DFT results

r²SCAN run on Ni2IrPdAl4 (No. 166) finished: theoretical bandgap energy = 0.0 eV
r²SCAN run on Cs3EuF7 (No. 8) finished: mean Cs Bader volume = 36.4 Å³, mean Eu Bader volume = 13.8 Å³, mean F Bader volume = 17.1 Å³
r²SCAN run on CaCuAg (No. 187) finished: g(EF) = 0.37 per eV per atom
r2SCAN shifted to the HSE06 gap+SOC run on Ra2BiTaO6 (No. 148) finished: zero-frequency electronic refractive index = 2.25, ion-clamped dielectric constant = 5.04, refractive index at 589 nm = 2.34, long-wavelength refractive-index anisotropy = 0.003, birefringence Δn at 589 nm = 0.002, Abbe no. = 15
r2SCAN+rVV10 shifted to the HSE06 gap run on CaMg5(CO3)(PO4)3(OH) (No. 2) finished: zero-frequency electronic refractive index = 1.61, ion-clamped dielectric constant = 2.59, refractive index at 589 nm = 1.62, long-wavelength refractive-index anisotropy = 0.037, birefringence Δn at 589 nm = 0.039, Abbe no. = 82 [experiment: refractive index = 1.62 (heneuite, at 589 nm, middle principal value)]
r2SCAN+rVV10 run on CsGeI2Br (No. 8) finished: formation enthalpy = -1.0 eV/atom
r²SCAN run on Cu4Au3 (No. 139) finished: reflectivity at 450 nm = 56 %, reflectivity at 550 nm = 66 %, reflectivity at 633 nm = 75 %, reflectivity at 650 nm = 77 %
r²SCAN run on Ta4Nb3Co6 (No. 166) finished: product of resistivity and electron mean free path along the least favourable axis = 31.1 ×10⁻¹⁶ Ω m²
r²SCAN run on La2Au3Zn4Ge (No. 115) finished: zinc 3d occupation number per atom = 10, mean energy of the filled zinc 3d states measured from the Fermi level = -7.50 eV, germanium 4s occupation number per atom = 1.6, mean energy of the filled germanium 4s states measured from the Fermi level = -8.57 eV, germanium 4p occupation number per atom = 3.5, mean energy of the filled germanium 4p states measured from the Fermi level = -3.07 eV
r2SCAN+rVV10 run on Tl2AgGdI6 (No. 147) finished: magnetization M = 0.7 Bohr magnetons per atom
r²SCAN run on Zr3Ge (P42/n) (remark: metallic, and in good metals electrons carry most of the heat) finished: bulk/shear modulus ratio = 2.03, compressional wave velocity = 5.30 km s⁻¹, sound velocity vT (shear mode) = 2.89 km s⁻¹, vm = 3.23 km s⁻¹, ΘD = 348 K, amorphous limit of the lattice thermal conductivity = 0.81 W/m·K
r²SCAN run on Zr2N2Se (No. 71) finished: zirconium 4d occupation number per atom = 2.1, occupied Zr 4d band center relative to the valence band maximum = -3.24 eV, nitrogen 2p occupation number per atom = 4.1, occupied N 2p band center relative to the valence band maximum = -2.79 eV, selenium 4p occupation number per atom = 4.8, occupied Se 4p band center relative to the valence band maximum = -1.97 eV
r2SCAN+rVV10 run on La6P3SeS2 (No. 12) finished: elastic stiffness constant C11 = 177 GPa, elastic stiffness constant C12 = 28.5 GPa, elastic stiffness constant C13 = 33.0 GPa, elastic stiffness constant C22 = 140 GPa, elastic stiffness constant C23 = 74.8 GPa, elastic stiffness constant C33 = 133 GPa
r2SCAN+rVV10 run on MoTe3 (No. 14) finished: formation enthalpy = -0.2 eV/atom
r²SCAN run on Ni5CuGe2 (No. 55) finished: formation enthalpy = -0.2 eV/atom
r2SCAN+SOC run on C12H12ClNO3 (No. 2) finished: SOC-induced valence-band spin splitting = 0.00 meV, valence-band spin-splitting coefficient α = 0.00 eV Å, spin-orbit-induced spin splitting in the conduction band = 0.00 meV, spin-splitting coefficient αCB = 0.00 eV Å
r²SCAN run on AgPdTeO6 (No. 163) finished: free-carrier plasma frequency = 1.72 eV, root-mean-square Fermi velocity = 2.08 ×10⁵ m/s, λ × ρ0 = 37.7 ×10⁻¹⁶ Ω m², minimum plasma energy ħω_p = 1.53 eV, maximum plasma energy ħω_p = 2.03 eV, ρ0λ along the best axis = 28.0 ×10⁻¹⁶ Ω m²
r²SCAN run on PdPtAg2 (P63/mmc) finished: small-sphere absorption in water over the 400–700 nm range = 21 μm²/μm³, small-sphere absorption in water over the 700–1350 nm range = 4.6 μm²/μm³
r2SCAN+rVV10 run on Rb4HgBr7 (No. 12) finished: mean Rb Bader volume = 29.3 Å³, mean Hg Bader volume = 26.2 Å³, mean Br Bader volume = 41.6 Å³
r2SCAN+rVV10 run on AlAsS3 (C2/m) (remark: elastically unstable) finished: elastic stiffness constant C46 = -0.7 GPa
r²SCAN run on KNaLaTaO5 (No. 129) finished: energy offset between the first and second valence bands = 0.00 eV
r2SCAN+rVV10 run on TlSbCl6 (C2/c) finished: theoretical bandgap energy = 2.6 eV
r²SCAN run on SmNi4Si (No. 65) finished: small-sphere absorption in water over the 400–700 nm range = 21 μm²/μm³, small-sphere absorption in water over the 700–1350 nm range = 4.2 μm²/μm³
r²SCAN run on Ca3In2NpN6 (C2/m) finished: Np–N nearest-neighbor distance = 2.17 angstrom, In–N nearest-neighbor distance = 2.34 angstrom, Ca–N nearest-neighbor distance = 2.42 angstrom